First-principles data

## V8C7 in P4_332, No. 212, interstitial helium atom
r2SCAN results
binding energy of one added He atom: -2.87 eV
volume that one added He atom takes up: 6.1 Å³
change of the cell's net moment with one He atom added: 0.00 μB

## In24NbV7O56 in Fmm2, No. 42
r2SCAN results
computed band gap: 1.90 eV

## Ge3Si13 in P1, Ir on Ge's site
r2SCAN, against HSE06's band edges results
defect's donor level, below the conduction-band bottom: 0.51 eV
defect's acceptor level, above the valence-band top: 0.92 eV
defect's deepest level, from the nearer band edge: 0.51 eV

## alpha-Zr in P6_3/mmc, No. 194, spin-restricted
r2SCAN results
formation energy: 0.01 eV per atom

## ZrVSn in I4/mmm, No. 139
r2SCAN results
bulk modulus: 109 GPa

## Nb5AlSn2 in I4/mcm
r2SCAN results
formation energy: -0.29 eV per atom

## alpha-AgVO3 in C2/c
r2SCAN results
density: 4.76 g/cm³
energy above competing phases: 6 meV/atom
cohesive energy: 5.05 eV/atom
lab value: AgVO3 (orthorhombic): density = 5200 kg/m³

## ScRhO3 in P2_1/c, No. 14
r2SCAN results
computed band gap: 1.53 eV

## delta′-SrSiO3 in P21/c, interstitial N
r2SCAN, against HSE06's band edges results
defect's donor level, below the conduction-band bottom: 4.63 eV
defect's acceptor level, above the valence-band top: 3.54 eV
defect's deepest level, from the nearer band edge: 2.97 eV

## Bi4As2Se3 in P-3m1, No. 164
HSE06+D3 results
density: 8.41 g/cm³
energy above competing phases: 24 meV/atom

## SmUN2 in P4/mmm, No. 123
r2SCAN results
remark: 4f moments left out
net magnetic moment: 0.00 μB per atom

## CaSbS2Br in Pnma, No. 62
r2SCAN+rVV10 results
bulk modulus: 34 GPa

## Ta2Al3C4 in P63/mmc
r2SCAN results
formation energy: -0.35 eV per atom

## Hg2CdTe3 in Cc
HSE06 with spin-orbit coupling results
excess of the least direct gap over the band gap by HSE06 with spin-orbit coupling: 0.00 eV
narrowing of HSE06's band gap by spin-orbit coupling: 0.30 eV

## YIn3S6 in P2_1/m, No. 11
r2SCAN+rVV10 results
net magnetic moment: 0.00 μB per atom

## ordered Mg0.8Zn0.2Se in Cmc2_1, No. 36
r2SCAN results
bulk modulus: 52 GPa

## CsCu2TaSe4 in Ama2, No. 40, start: HSE06
G₀W₀@HSE06 results
least direct gap by G0W0 from HSE06: 3.04 eV
excess of the least direct gap over the band gap by G0W0 from HSE06: 0.03 eV

## CaIn2(10-12) in P6_3/mmc, No. 194, slab: large
RPBE results
adsorption energy of N by RPBE: 0.62 eV

## Mg7In8SnSe16S4 in P3m1, No. 156
HSE06+D3 results
volume: 24.3 Å³ per atom

## Na2Mg(CO3)2 in R-3, No. 148
r2SCAN results
density: 2.77 g/cm³
energy above competing phases: -9 meV/atom
cohesive energy: 5.32 eV/atom
lab value: density = 2.729 g/cm³ (288 K)

## telluronevskite (Bi3TeSe2)
HSE06 results
density: 7.73 g/cm³
energy above competing phases: 8 meV/atom

## BiAsS3(100) in Pnma, No. 62
r2SCAN results
ionization potential: 5.69 eV

## Sc6O in P-31m
r2SCAN results
formation energy: -0.90 eV per atom

## Ag2GeTe2Se in Cmc2_1, No. 36
HSE06+D3 results
net magnetic moment: 0.00 μB per atom